Simulation summary

## the gas-phase dissociative electron attachment e⁻ + SbMe2(NHMe) → SbMe(NHMe)⁻ + CH3
B2GP-PLYP-D3(BJ)//ωB97X-D3(BJ) results
remark: not checked against measurements
0 K thermochemical threshold energy: 1.56 eV

## the gas-phase dissociative ionization e⁻ + WF2Cl2 → WF2Cl + Cl⁺ + 2 e⁻
r2SCAN-D4//ωB97X-D3(BJ) results
remark: not checked against measurements
0 K thermochemical threshold energy: 16.90 eV

## gas-phase dissociative electron attachment e⁻ + Pd(acac)2 → Pd(acac)⁻ + acac, acac: acetylacetonato
PBE0-D3(BJ)//ωB97X-D3(BJ) results
remark: not checked against measurements
0 K thermochemical threshold energy: 2.75 eV

## the gas-phase dissociative electron attachment e⁻ + NSi2H6 → SiH3N⁻ + SiH3, parent molecule: disilylaminyl radical
CCSD(T)//ωB97X-D3(BJ) results
remark: not checked against measurements
0 K thermochemical threshold energy: 2.39 eV

## the gas-phase dissociative ionization e⁻ + Sb(CF3)Cl2 → SbCl2⁺ + CF3 + 2 e⁻
r2SCAN-D4//ωB97X-D3(BJ) results
remark: not checked against measurements
0 K thermochemical threshold energy: 10.43 eV

## gas-phase ion-pair formation e⁻ + NsBu2 → CH3CH2CH(CH3)N⁺ (rearranged) + CH3CHCH2CH3⁻ + e⁻, parent molecule: di-sec-butylaminyl radical
B2GP-PLYP-D3(BJ)//ωB97X-D3(BJ) results
remark: not checked against measurements
0 K thermochemical threshold energy: 9.50 eV

## the gas-phase dissociative ionization e⁻ + SnCl2(OH)2 → SnCl2(OH) + OH⁺ + 2 e⁻
ωB97M-V//ωB97X-D3(BJ) results
remark: not checked against measurements
0 K thermochemical threshold energy: 16.61 eV

## gas-phase ion-pair formation e⁻ + CrO2HEt → Cr(O)HEt⁺ (rearranged) + O⁻ + e⁻
r2SCAN-D4//ωB97X-D3(BJ) results
remark: not checked against measurements; the double hybrid and the other functionals disagree
0 K thermochemical threshold energy: 10.95 eV

## polar dissociation of an isolated WCl<sub>3</sub>Br<sub>2</sub> molecule to WCl<sub>3</sub>Br⁺ and Br⁻ by electron impact
ωB97M-V//ωB97X-D3(BJ) results
remark: not checked against measurements
0 K thermochemical threshold energy: 6.84 eV

## gas-phase dissociative electron attachment e⁻ + Ru(EtCp)Et(CO)2 → Ru(EtCp)(CO)2 + C2H5⁻
r2SCAN-D4//ωB97X-D3(BJ) results
remark: not checked against measurements
0 K thermochemical threshold energy: 2.45 eV

## gas-phase DEA channel ZrCl(NH<sub>2</sub>)<sub>2</sub> + e⁻ → ZrCl(NH<sub>2</sub>)⁻ + NH<sub>2</sub>
ωB97M-V//ωB97X-D3(BJ) results
remark: not checked against measurements
0 K thermochemical threshold energy: 3.56 eV

## dissociative ionization of gaseous CuF(NH<sub>2</sub>) into Cu(NH<sub>2</sub>) + F⁺ + 2 e⁻ by electron impact
r2SCAN-D4//ωB97X-D3(BJ) results
remark: not checked against measurements; the double hybrid and the other functionals disagree
0 K thermochemical threshold energy: 22.23 eV

## the gas-phase dissociative ionization e⁻ + TeMeBr → TeBr + CH3⁺ + 2 e⁻
CCSD(T)//ωB97X-D3(BJ) results
remark: not checked against measurements
0 K thermochemical threshold energy: 11.99 eV

## gas-phase dissociative ionization e⁻ + SH(OEt) → S(OEt) + H⁺ + 2 e⁻
PBE0-D3(BJ)//ωB97X-D3(BJ) results
remark: not checked against measurements
0 K thermochemical threshold energy: 16.78 eV

## dissociative ionization of gaseous CHBr<sub>3</sub> into CBr<sub>3</sub> + H⁺ + 2 e⁻ by electron impact
PBE0-D3(BJ)//ωB97X-D3(BJ) results
0 K thermochemical threshold energy: 17.42 eV

## dissociative ionization of gaseous TeOF<sub>3</sub> into TeF<sub>3</sub> + O⁺ + 2 e⁻ by electron impact
B2GP-PLYP-D3(BJ)//ωB97X-D3(BJ) results
remark: not checked against measurements
0 K thermochemical threshold energy: 16.47 eV

## the gas-phase dissociative electron attachment e⁻ + LiCl → Li + Cl⁻
ωB97M-V//ωB97X-D3(BJ) results
remark: not checked against measurements
0 K thermochemical threshold energy: 1.25 eV

## gas-phase dipolar dissociation e⁻ + Si(GeH<sub>3</sub>)F<sub>3</sub> → SiF<sub>3</sub>⁻ + GeH<sub>3</sub>⁺ + e⁻
PBE0-D3(BJ)//ωB97X-D3(BJ) results
remark: not checked against measurements
0 K thermochemical threshold energy: 9.03 eV

## gas-phase dissociative ionization e⁻ + ZnEt(OH) → Zn(OH) + C2H5⁺ + 2 e⁻
r2SCAN-D4//ωB97X-D3(BJ) results
remark: not checked against measurements
0 K thermochemical threshold energy: 11.04 eV

## the gas-phase dissociative ionization e⁻ + SF3 → SF2 + F⁺ + 2 e⁻
r2SCAN-D4//ωB97X-D3(BJ) results
remark: not checked against measurements
0 K thermochemical threshold energy: 20.40 eV

## gas-phase dissociative electron attachment e⁻ + Fe(CO)3(NMe3) → Fe(CO)3⁻ + NMe3
B2GP-PLYP-D3(BJ)//ωB97X-D3(BJ) results
remark: not checked against measurements; spin-contaminated; a ground state's spin is unsure
0 K thermochemical threshold energy: -0.44 eV

## gas-phase dissociative ionization e⁻ + SiF4(NMe3) → SiF3(NMe3) + F⁺ + 2 e⁻
PBE0-D3(BJ)//ωB97X-D3(BJ) results
remark: not checked against measurements
0 K thermochemical threshold energy: 23.91 eV

## gas-phase dissociative ionization e⁻ + TeH(NEtMe) → Te(NEtMe) + H⁺ + 2 e⁻
PBE0-D3(BJ)//ωB97X-D3(BJ) results
remark: not checked against measurements
0 K thermochemical threshold energy: 16.05 eV

## F atom elimination from RuFCl₂ upon gas-phase electron capture to leave the RuCl₂⁻ anion
CCSD(T)//ωB97X-D3(BJ) results
remark: not checked against measurements
0 K thermochemical threshold energy: 0.61 eV